Simulation summary

AgGeP₃Si(010) surface (Cc, no. 9) (slab: large) was studied in the study of adsorption in HSE06 (starting from r2SCAN's structures), where its E_ads of CO (HSE06) equals -0.31 eV.

Within HSE06 hybrid DFT, SbSi₅₃ (F-43m, no. 216) is found to have a net magnetic moment μ of 0.00 μB/atom.

Within r2SCAN meta-GGA, Mn5Ni (Amm2) is found to have a V/N of 13.4 Å³/atom.

Within HSE06 hybrid DFT, Ag₂BeSe₄Si (I-4, no. 82) is found to have a theoretical electronic band gap of 2.44 eV.

Al₄Sb₂SnTe(110) surface (I-42m, no. 121) was studied in r2SCAN+rVV10, where its surface energy γ equals 0.72 J m⁻².

Within r2SCAN meta-GGA, Ba₆Ni₅O₁₅ (R32, no. 155) is found to have a crystallographic density D_x of 6.22 g cm⁻³, a decomposition energy (negative if stable) of 11 meV/atom and an atomization energy per atom of 5.03 eV atom⁻¹.

Within HSE06, as a correction to r2SCAN+rVV10, the (121) surface of YScO3 (Pnma) is found to have an ionization potential from the HSE06 hybrid functional of 7.41 eV and an electron affinity χ of the lowest-energy surface calculated with HSE06 of 1.08 eV.

ordered In₀.₇₅Al₀.₂₅N (Cm, no. 8) was studied in r2SCAN meta-GGA, where its V/N equals 14.2 Å³/atom.

Nb₃₆RhSi₂₃(201) surface (Pmm2, no. 25) was studied in r2SCAN meta-GGA, where its surface energy γ equals 2.42 J m⁻².

Within r2SCAN+rVV10, CsNdS2 (R-3m) (remark: 4f moments left out) is found to have a net magnetic moment μ of 0.00 μB/atom.

GdPd₂Si₂ (I4/mmm, no. 139) was studied in r2SCAN meta-GGA, where its crystallographic density D_x equals 8.25 g cm⁻³, its decomposition energy (negative if stable) equals -79 meV/atom, its atomization energy per atom equals 5.27 eV atom⁻¹ and its total density of states (TDOS) at E_F equals 0.43 per eV per atom.

Within the study of adsorption in HSE06+D4 (starting from r2SCAN+rVV10's structures), cubic rubidium sulphide(111) surface (remark: at this coverage) is found to have a ΔE_H* (HSE06+D4) of 0.84 eV.

ordered In₀.₇₅Ga₀.₂₅Sb(102) surface (I-42m, no. 121) was studied in r2SCAN meta-GGA (remark: on (102), O next to In, H to Sb), where its r2SCAN H₂O* dissociation barrier equals 1.21 eV, its H₂O dissociation barrier starting from the gas-phase molecule at the r2SCAN level equals 0.54 eV, its energy of dissociatively adsorbed H₂O with adjacent fragments, using the r²SCAN functional equals 0.18 eV and its DFT-r2SCAN transition-state energy for bond cleavage in H₂O equals 0.536 eV.

Within r2SCAN+rVV10, KNa3Ga4Te6 (C2/m) is found to have a bulk elastic modulus of 25 GPa.

ordered AlSb₀.₅P₀.₅ (I-42d, no. 122) was studied in r2SCAN meta-GGA, where its V/N equals 24.5 Å³/atom.

Within r2SCAN+U, Ba₈F₃₂Ni₇Pb (P1, no. 1) is found to have a theoretical electronic band gap of 4.39 eV.

Within r2SCAN meta-GGA, a neutral O vacancy in Zr6O11 (Pmm2) (O-rich) is found to have a ΔE_f of 5.74 eV.

Within r2SCAN meta-GGA, InNi₂Tm₂(010) surface (Cmmm, no. 65) is found to have an adsorption energy of CO calculated with the r²SCAN functional of -2.40 eV.

Within r2SCAN meta-GGA, O₂₄ReSn₁₁ (Pmmm, no. 47) is found to have a V/N of 12.0 Å³/atom.

Ir₅Sc₃Si₂(311) surface (P4/mbm, no. 127) was studied in r2SCAN meta-GGA, where its surface energy γ equals 1.88 J m⁻².

Within r2SCAN meta-GGA, Ag₂CdSeSnTe₃(010) surface (Cm, no. 8) (remark: on (010), C next to Ag and Cd, H to Te) is found to have an energy of dissociatively adsorbed CH₄ with adjacent fragments, using the r²SCAN functional of 1.36 eV.

Ga₅HfMn₂ (I4/mmm, no. 139) was studied in r2SCAN meta-GGA, where its shear modulus equals 69 GPa and its Young's modulus (Y) equals 168 GPa.

Within r2SCAN meta-GGA, a neutral Vac_In center in Au₂CeIn (Fm-3m, no. 225) is found to have a change in net magnetic moment per vacancy of 0.14 μ_B.

A (001)-oriented surface of tristrontium tungstate (Sr₃WO₆) (P2₁/c, no. 14) was studied in G₀W₀@r2SCAN, with the vacuum from r2SCAN (remark: from the mean of two faces 0.9 eV apart; about 1.1 eV more on a face of like energy), where its depth of the G0W0 quasiparticle conduction band edge below the vacuum level equals 1.17 eV and its ionisation potential of the most stable crystal face from one-shot GW equals 6.32 eV.

CsLa2CuSe4 (Cmcm) was studied in derived from HSE06, and from the study of doping limits (r2SCAN+rVV10, against HSE06's band edges), where its energy difference between the n-type and p-type doping limits equals 1.64 eV.

A Coᵢ center in ordered AgGaSe₁.₅S₀.₅ (C2, no. 5) was studied in r2SCAN, against HSE06's band edges, where its donor ionisation energy (E_C − E_D) equals 0.09 eV and its min(E_T − E_V, E_C − E_T) for the deepest defect level equals 0.20 eV.

Within r2SCAN+rVV10, AsO₄TlZn (P2₁, no. 4) is found to have a V/N of 15.7 Å³/atom.

Within r2SCAN meta-GGA, palladium monogermanide (PdGe) (P4/nmm, no. 129) is found to have a crystallographic density D_x of 9.46 g cm⁻³, a decomposition energy (negative if stable) of 68 meV/atom, an atomization energy per atom of 4.34 eV atom⁻¹ and a total density of states (TDOS) at E_F of 0.21 per eV per atom.

Within r2SCAN meta-GGA, Dy2Pt3Si5 (Ibam) is found to have a crystallographic density D_x of 10.33 g cm⁻³, a decomposition energy (negative if stable) of -18 meV/atom and a total density of states (TDOS) at E_F of 0.23 per eV per atom.

Pb₄(CO₃)Br₆·H₂O(001) surface (P2₁/m, no. 11) was studied in band alignment in G0W0 (on r2SCAN's bands), where its IP (G0W0) equals 8.09 eV and its depth of the G0W0 quasiparticle conduction band edge below the vacuum level equals 3.51 eV.

Within r2SCAN meta-GGA, CuPdS₂(010) surface (Pmna, no. 53) is found to have a vacuum work function of 5.82 eV.

Within r2SCAN+U, a neutral Vac_O center in CdNi₂O₆Te (R3, no. 146) (O-rich) is found to have a ΔE_f of 3.11 eV.